Calculated properties

wz-ZnO with Ge and compensating vacancies on 2.08% and 2.08% of the cation lattice sites, respectively, 0 GPa, Zn46GeO48 quasirandom supercell, single configuration / r²SCAN+rVV10 (remark: not checked against measurements) / electromechanical coupling factor kt² 8.6 %
cadmium-doped wurtzite ZnO (8.33% of cation sites), film orientation (0001), +2% biaxial strain, Zn44Cd4O48 simulation cell, one quasi-random structure / DFT-PBEsol (remark: not checked against measurements; the gap is narrow, which makes responses unsure) / electromechanical coupling factor kt² 12.4 %